Calculated properties

PBEsol + Boltzmann transport predicts that RuAl(110) (CsCl type) + 0.25 ML self-adatoms (random lattice sites) (mean of 2 samples, 101 Å² surface cell) (remark: the same calculation in r2SCAN missed its lab check on pure metals) has a diffuseness 1 - p of electron scattering (share of drift momentum lost, 0 if specular) of 0.731, an added resistivity times thickness per surface of a thick film (averaged over current directions) of 7.94 μΩ cm nm, an added resistivity times thickness per surface of a thick film (current along [001]) of 4.52 μΩ cm nm and an added resistivity times thickness per surface of a thick film (current along [1-10]) of 11.37 μΩ cm nm.
PBEsol + Boltzmann transport gives N adsorbed on Al-terminated NiAl(111) (CsCl structure, one adatom per cell) (128 Å² surface cell) (remark: the same calculation in r2SCAN missed its lab check on pure metals) a diffuseness 1 - p of electron scattering (share of drift momentum lost, 0 if specular) of 0.829, an added resistivity times thickness per surface of a thick film of 12.97 μΩ cm nm, a diffuse-scattering cross-section per defect of 8.2 Å² and a rise in resistivity times thickness over the clean surface's, scaled to one defect per nm² of 1.28 μΩ cm nm.
PBEsol + Boltzmann transport predicts that Al-terminated θ-CuAl2(100) roughened by 0.5 monolayer of its own atoms on random lattice sites (mean of 2 samples, cut with its top layer 1.09 Å above the next (Al) layer, 115 Å² surface cell) (remark: the same calculation in r2SCAN missed its lab check on pure metals; the bare face reconstructs in this cell) has a diffuseness 1 - p of electron scattering (share of drift momentum lost, 0 if specular) of 0.785, an added resistivity times thickness per surface of a thick film (averaged over current directions) of 11.10 μΩ cm nm, an added resistivity times thickness per surface of a thick film (current along [001]) of 9.92 μΩ cm nm and an added resistivity times thickness per surface of a thick film (current along [010]) of 12.29 μΩ cm nm.
LAK + Boltzmann transport predicts that C54 TiSi2(001) with one adsorbed Ru atom per cell (157 Å² surface cell, with a the shortest axis and c the longest) (remark: the same calculation in r2SCAN missed its lab check on pure metals; the bare face reconstructs in this cell; includes a change of the whole surface's reconstruction) has a diffuseness 1 - p of electron scattering (share of drift momentum lost, 0 if specular) of 0.782, an added resistivity times thickness per surface of a thick film (averaged over current directions) of 12.79 μΩ cm nm, an added resistivity times thickness per surface of a thick film (current along [100]) of 13.90 μΩ cm nm, an added resistivity times thickness per surface of a thick film (current along [010]) of 11.67 μΩ cm nm, a diffuse-scattering cross-section per defect of 81.4 Å² and a rise in resistivity times thickness over the clean surface's, scaled to one defect per nm² of 13.32 μΩ cm nm.
r2SCAN + Boltzmann transport predicts that D513 Ni2Al3(11-20) with one adsorbed F atom per cell (135 Å² surface cell) (remark: this method missed its lab check on pure metals) has a diffuseness 1 - p of electron scattering (share of drift momentum lost, 0 if specular) of 0.253, an added resistivity times thickness per surface of a thick film (averaged over current directions) of 7.70 μΩ cm nm, an added resistivity times thickness per surface of a thick film (current along [0001]) of 8.45 μΩ cm nm, an added resistivity times thickness per surface of a thick film (current along [1-100]) of 6.93 μΩ cm nm, a diffuse-scattering cross-section per defect of 22.8 Å² and a rise in resistivity times thickness over the clean surface's, scaled to one defect per nm² of 6.94 μΩ cm nm.
PBEsol with spin–orbit coupling + Boltzmann transport gives fcc Ir(100) with one adsorbed Cl atom per cell (118 Å² surface cell) (remark: the same calculation in r2SCAN missed its lab check) a diffuseness 1 - p of electron scattering (share of drift momentum lost, 0 if specular) of 0.429, an added resistivity times thickness per surface of a thick film of 3.29 μΩ cm nm, a diffuse-scattering cross-section per defect of 18.9 Å² and a rise in resistivity times thickness over the clean surface's, scaled to one defect per nm² of 1.45 μΩ cm nm.
PBEsol + Boltzmann transport predicts that CsCl-type RhAl(110) with 4.0 Cl atoms per nm², deposited at random and annealed (mean of 2 samples, 100 Å² surface cell) (remark: the same calculation in r2SCAN missed its lab check on pure metals; a wider cell would probably scatter more) has a diffuseness 1 - p of electron scattering (share of drift momentum lost, 0 if specular) of 0.381, an added resistivity times thickness per surface of a thick film (averaged over current directions) of 10.54 μΩ cm nm, an added resistivity times thickness per surface of a thick film (current along [001]) of 12.75 μΩ cm nm and an added resistivity times thickness per surface of a thick film (current along [1-10]) of 8.30 μΩ cm nm.
r2SCAN + Boltzmann transport predicts that IrAl(110) (CsCl type) + 0.25 ML self-adatoms (random lattice sites) (mean of 2 samples, 101 Å² surface cell) (remark: this method missed its lab check on pure metals; a wider cell would probably scatter more) has a diffuseness 1 - p of electron scattering (share of drift momentum lost, 0 if specular) of 0.477, an added resistivity times thickness per surface of a thick film (averaged over current directions) of 20.71 μΩ cm nm, an added resistivity times thickness per surface of a thick film (current along [001]) of 17.05 μΩ cm nm and an added resistivity times thickness per surface of a thick film (current along [1-10]) of 24.23 μΩ cm nm.
r2SCAN + Boltzmann transport gives the clean, flat bcc Mo(111) surface (155 Å² surface cell) (remark: this method missed its lab check) a diffuseness 1 - p of electron scattering (share of drift momentum lost, 0 if specular) of 0.957, an added resistivity times thickness per surface of a thick film of 11.05 μΩ cm nm, a diffuseness 1 - p of electron scattering (share of drift momentum lost, 0 if specular) (before relaxation) of 0.911 and an added resistivity times thickness per surface of a thick film (if it were fully diffuse) of 11.55 μΩ cm nm.
LAK + Boltzmann transport gives Ru-capped CsCl-type NiAl(110) (thin melt-quenched cap) (layer of 34 atoms per nm², mean of 2 samples, 93 Å² surface cell) (remark: the same calculation in r2SCAN missed its lab check on pure metals; a learned potential made the layer; so thin a layer can crystallize, which makes the result depend on the cell; the samples are probably one ordered structure) a diffuseness 1 - p of electron scattering (share of drift momentum lost, 0 if specular) of 0.548, an added resistivity times thickness per surface of a thick film (averaged over current directions) of 7.63 μΩ cm nm, an added resistivity times thickness per surface of a thick film (current along [001]) of 4.56 μΩ cm nm and an added resistivity times thickness per surface of a thick film (current along [1-10]) of 10.71 μΩ cm nm.
PBEsol + Boltzmann transport gives Si-terminated fluorite CoSi2(100) with a flat, clean surface (113 Å² surface cell) (remark: the same calculation in r2SCAN missed its lab check on pure metals; the bare face reconstructs in this cell) a diffuseness 1 - p of electron scattering (share of drift momentum lost, 0 if specular) of 0.637, an added resistivity times thickness per surface of a thick film of 10.54 μΩ cm nm, a diffuseness 1 - p of electron scattering (share of drift momentum lost, 0 if specular) (before relaxation) of 0.089 and an added resistivity times thickness per surface of a thick film (if it were fully diffuse) of 16.54 μΩ cm nm.
PBEsol + Boltzmann transport predicts that the (100) surface of body-centered cubic tungsten with 8.1 oxygen atoms per square nanometer randomly deposited and then annealed (mean of 2 samples, 161 Å² surface cell) (remark: the same calculation in r2SCAN missed its lab check; the bare face reconstructs in this cell) has a diffuseness 1 - p of electron scattering (share of drift momentum lost, 0 if specular) of 0.766 and an added resistivity times thickness per surface of a thick film of 13.26 μΩ cm nm.
PBEsol + Boltzmann transport gives fcc Cu(100) after random deposition of 7.8 F atoms per nm² and a subsequent anneal (mean of 2 samples, 102 Å² surface cell) (remark: the same calculation in r2SCAN missed its lab check) a diffuseness 1 - p of electron scattering (share of drift momentum lost, 0 if specular) of 0.366 and an added resistivity times thickness per surface of a thick film of 4.20 μΩ cm nm.
r2SCAN + Boltzmann transport predicts that Al-terminated θ-CuAl2(110) under a thin melt-quenched Ru layer (layer of 30 atoms per nm², mean of 2 samples, cut with its top layer 1.35 Å above the next (Al) layer, termination variant 1, 163 Å² surface cell) (remark: this method missed its lab check on pure metals; a learned potential made the layer; so thin a layer can crystallize, which makes the result depend on the cell) has a diffuseness 1 - p of electron scattering (share of drift momentum lost, 0 if specular) of 0.895, an added resistivity times thickness per surface of a thick film (averaged over current directions) of 11.73 μΩ cm nm, an added resistivity times thickness per surface of a thick film (current along [001]) of 11.12 μΩ cm nm and an added resistivity times thickness per surface of a thick film (current along [1-10]) of 12.33 μΩ cm nm.
r2SCAN + Boltzmann transport predicts that ScAl(110), CsCl structure type, smooth bare surface (128 Å² surface cell) (remark: this method missed its lab check on pure metals; the bare face reconstructs in this cell) has a diffuseness 1 - p of electron scattering (share of drift momentum lost, 0 if specular) of 0.042, an added resistivity times thickness per surface of a thick film (averaged over current directions) of 1.58 μΩ cm nm, an added resistivity times thickness per surface of a thick film (current along [001]) of 0.57 μΩ cm nm, an added resistivity times thickness per surface of a thick film (current along [1-10]) of 2.56 μΩ cm nm, a diffuseness 1 - p of electron scattering (share of drift momentum lost, 0 if specular) (before relaxation) of 0.028 and an added resistivity times thickness per surface of a thick film (if it were fully diffuse) of 37.71 μΩ cm nm.
r2SCAN + Boltzmann transport predicts that C54 TiSi2(001) under a thin melt-quenched SiOCH layer (layer of 53 atoms per nm², mean of 2 samples, 157 Å² surface cell, with a the shortest axis and c the longest) (remark: this method missed its lab check on pure metals; a learned potential made the layer; the bare face reconstructs in this cell) has a diffuseness 1 - p of electron scattering (share of drift momentum lost, 0 if specular) of 0.786, an added resistivity times thickness per surface of a thick film (averaged over current directions) of 12.91 μΩ cm nm, an added resistivity times thickness per surface of a thick film (current along [100]) of 14.19 μΩ cm nm and an added resistivity times thickness per surface of a thick film (current along [010]) of 11.62 μΩ cm nm.
r2SCAN + Boltzmann transport gives CsCl-type OsAl(110) under a thin melt-quenched TiN layer (layer of 43 atoms per nm², mean of 2 samples, 102 Å² surface cell) (remark: this method missed its lab check on pure metals; a learned potential made the layer; the bare face reconstructs in this cell; so thin a layer can crystallize, which makes the result depend on the cell) a diffuseness 1 - p of electron scattering (share of drift momentum lost, 0 if specular) of 0.604, an added resistivity times thickness per surface of a thick film (averaged over current directions) of 6.62 μΩ cm nm, an added resistivity times thickness per surface of a thick film (current along [001]) of 2.66 μΩ cm nm and an added resistivity times thickness per surface of a thick film (current along [1-10]) of 10.57 μΩ cm nm.
PBEsol + Boltzmann transport gives hcp Ru(0001) with one adsorbed O atom per cell (101 Å² surface cell) (remark: the same calculation in r2SCAN missed its lab check) a diffuseness 1 - p of electron scattering (share of drift momentum lost, 0 if specular) of 0.429, an added resistivity times thickness per surface of a thick film of 3.08 μΩ cm nm, a diffuse-scattering cross-section per defect of 39.9 Å² and a rise in resistivity times thickness over the clean surface's, scaled to one defect per nm² of 2.87 μΩ cm nm.
r2SCAN + Boltzmann transport predicts that Si-terminated fluorite NiSi2(111) with one surface Ni vacancy per cell (cut with its top layer 0.78 Å above the next (Ni) layer, 151 Å² surface cell) (remark: this method missed its lab check on pure metals) has a diffuseness 1 - p of electron scattering (share of drift momentum lost, 0 if specular) of 0.569, an added resistivity times thickness per surface of a thick film of 17.25 μΩ cm nm, a diffuse-scattering cross-section per defect of 11.1 Å² and a rise in resistivity times thickness over the clean surface's, scaled to one defect per nm² of 3.36 μΩ cm nm.
LAK + Boltzmann transport gives L12 Al3Lu(111) under a thin melt-quenched TiN layer (layer of 43 atoms per nm², mean of 2 samples, 120 Å² surface cell) (remark: the same calculation in r2SCAN missed its lab check on pure metals; a learned potential made the layer; so thin a layer can crystallize, which makes the result depend on the cell) a diffuseness 1 - p of electron scattering (share of drift momentum lost, 0 if specular) of 0.829 and an added resistivity times thickness per surface of a thick film of 18.32 μΩ cm nm.
LAK + Boltzmann transport predicts that Si/Ti-terminated FeB-type TiSi(001) with a flat, clean surface (cut with its top layer 1.13 Å above the next (Si/Ti) layer, primitive surface cell) (remark: the same calculation in r2SCAN missed its lab check on pure metals) has a diffuseness 1 - p of electron scattering (share of drift momentum lost, 0 if specular) of 0.212, an added resistivity times thickness per surface of a thick film (averaged over current directions) of 11.27 μΩ cm nm, an added resistivity times thickness per surface of a thick film (current along [010]) of 10.44 μΩ cm nm, an added resistivity times thickness per surface of a thick film (current along [100]) of 12.10 μΩ cm nm, a diffuseness 1 - p of electron scattering (share of drift momentum lost, 0 if specular) (before relaxation) of 0.216 and an added resistivity times thickness per surface of a thick film (if it were fully diffuse) of 53.24 μΩ cm nm.
r2SCAN + Boltzmann transport predicts that fcc Rh(100) with 7.8 F atoms per nm², deposited at random and annealed (mean of 2 samples, 116 Å² surface cell) (remark: this method missed its lab check) has a diffuseness 1 - p of electron scattering (share of drift momentum lost, 0 if specular) of 0.866 and an added resistivity times thickness per surface of a thick film of 5.76 μΩ cm nm.
LAK + Boltzmann transport predicts that bcc Mo(100) under a thin melt-quenched Ta layer (layer of 30 atoms per nm², mean of 2 samples, 159 Å² surface cell) (remark: the same calculation in r2SCAN missed its lab check; a learned potential made the layer; the bare face reconstructs in this cell; so thin a layer can crystallize, which makes the result depend on the cell) has a diffuseness 1 - p of electron scattering (share of drift momentum lost, 0 if specular) of 0.727 and an added resistivity times thickness per surface of a thick film of 9.77 μΩ cm nm.
LAK + Boltzmann transport predicts that thin melt-quenched SiO2 liner on CsCl-type RhAl(110) (layer of 39 atoms per nm², mean of 2 samples, 100 Å² surface cell) (remark: the same calculation in r2SCAN missed its lab check on pure metals; a learned potential made the layer; a wider cell would probably scatter more) has a diffuseness 1 - p of electron scattering (share of drift momentum lost, 0 if specular) of 0.264, an added resistivity times thickness per surface of a thick film (averaged over current directions) of 7.73 μΩ cm nm, an added resistivity times thickness per surface of a thick film (current along [001]) of 7.95 μΩ cm nm and an added resistivity times thickness per surface of a thick film (current along [1-10]) of 7.70 μΩ cm nm.
LAK + Boltzmann transport predicts that fcc Rh(100) under a thin melt-quenched Ti layer (layer of 26 atoms per nm², mean of 2 samples, 116 Å² surface cell) (remark: the same calculation in r2SCAN missed its lab check; a learned potential made the layer; so thin a layer can crystallize, which makes the result depend on the cell; the samples are probably one ordered structure) has a diffuseness 1 - p of electron scattering (share of drift momentum lost, 0 if specular) of 0.694 and an added resistivity times thickness per surface of a thick film of 4.58 μΩ cm nm.
PBEsol + Boltzmann transport predicts that C11b MoSi2(100) with a flat, clean surface (primitive surface cell) (remark: the same calculation in r2SCAN missed its lab check on pure metals) has a diffuseness 1 - p of electron scattering (share of drift momentum lost, 0 if specular) of 0.036, an added resistivity times thickness per surface of a thick film (averaged over current directions) of 2.66 μΩ cm nm, an added resistivity times thickness per surface of a thick film (current along [010]) of 1.64 μΩ cm nm, an added resistivity times thickness per surface of a thick film (current along [001]) of 3.70 μΩ cm nm, a diffuseness 1 - p of electron scattering (share of drift momentum lost, 0 if specular) (before relaxation) of 0.052 and an added resistivity times thickness per surface of a thick film (if it were fully diffuse) of 74.05 μΩ cm nm.
PBEsol + Boltzmann transport predicts that Al-terminated L12 Al3Sc(211) with a flat, clean surface (primitive surface cell) (remark: the same calculation in r2SCAN missed its lab check on pure metals) has a diffuseness 1 - p of electron scattering (share of drift momentum lost, 0 if specular) of 0.650, an added resistivity times thickness per surface of a thick film (averaged over current directions) of 15.42 μΩ cm nm, an added resistivity times thickness per surface of a thick film (current along [01-1]) of 12.62 μΩ cm nm, an added resistivity times thickness per surface of a thick film (current along [1-1-1]) of 18.23 μΩ cm nm, a diffuseness 1 - p of electron scattering (share of drift momentum lost, 0 if specular) (before relaxation) of 0.669 and an added resistivity times thickness per surface of a thick film (if it were fully diffuse) of 23.74 μΩ cm nm.
PBEsol + Boltzmann transport gives L12 Al3Lu(111) with 8.3 O atoms per nm², deposited at random and annealed (mean of 2 samples, 120 Å² surface cell) (remark: the same calculation in r2SCAN missed its lab check on pure metals) a diffuseness 1 - p of electron scattering (share of drift momentum lost, 0 if specular) of 0.808 and an added resistivity times thickness per surface of a thick film of 17.12 μΩ cm nm.
PBEsol + Boltzmann transport predicts that D022 Al3Hf(112) with one adsorbed O atom per cell (116 Å² surface cell) (remark: the same calculation in r2SCAN missed its lab check on pure metals) has a diffuseness 1 - p of electron scattering (share of drift momentum lost, 0 if specular) of 0.809, an added resistivity times thickness per surface of a thick film (averaged over current directions) of 21.39 μΩ cm nm, an added resistivity times thickness per surface of a thick film (current along [11-1]) of 25.10 μΩ cm nm, an added resistivity times thickness per surface of a thick film (current along [1-10]) of 17.65 μΩ cm nm, a diffuse-scattering cross-section per defect of 11.2 Å² and a rise in resistivity times thickness over the clean surface's, scaled to one defect per nm² of 2.95 μΩ cm nm.
PBEsol + Boltzmann transport predicts that 0.5 ML Al/fcc Al(111) with random lattice-site occupation (mean of 2 samples, 111 Å² surface cell) (remark: the same calculation in r2SCAN missed its lab check) has a diffuseness 1 - p of electron scattering (share of drift momentum lost, 0 if specular) of 0.911 and an added resistivity times thickness per surface of a thick film of 8.13 μΩ cm nm.
LAK + Boltzmann transport predicts that Si-terminated MnP-type IrSi(101) with a flat, clean surface (cut with its top layer 0.52 Å above the next (Si) layer, termination variant 1, primitive surface cell) (remark: the same calculation in r2SCAN missed its lab check on pure metals) has a diffuseness 1 - p of electron scattering (share of drift momentum lost, 0 if specular) of 0.767, an added resistivity times thickness per surface of a thick film (averaged over current directions) of 26.55 μΩ cm nm, an added resistivity times thickness per surface of a thick film (current along [010]) of 0.38 μΩ cm nm, an added resistivity times thickness per surface of a thick film (current along [10-1]) of 52.81 μΩ cm nm, a diffuseness 1 - p of electron scattering (share of drift momentum lost, 0 if specular) (before relaxation) of 0.687 and an added resistivity times thickness per surface of a thick film (if it were fully diffuse) of 34.61 μΩ cm nm.
PBEsol with spin–orbit coupling + Boltzmann transport predicts that body-centred cubic tungsten (100) substrate with a thin melt-quenched SiOCH coating (layer of 53 atoms per nm², mean of 2 samples, 161 Å² surface cell) (remark: the same calculation in r2SCAN missed its lab check; a learned potential made the layer; the bare face reconstructs in this cell; a lower electronic state was found but not used) has a diffuseness 1 - p of electron scattering (share of drift momentum lost, 0 if specular) of 0.751 and an added resistivity times thickness per surface of a thick film of 15.18 μΩ cm nm.